| formula | symmetry | theory | remark | ΔEf [eV atom⁻¹] |
|---|---|---|---|---|
| Zr5MoRh4 | P4/mmm | PBEsol | - | -0.63 |
| Al₄P₂BiAs | I4̄ | PBEsol | - | -0.32 |
| HfZr₂Se₄ | P1 | PBEsol | - | -1.34 |
| SnZrPtSTe₄Se | Cm | vdW-DF3-opt1 | doubtful: it includes the strain energy of another functional's geometry | -0.55 |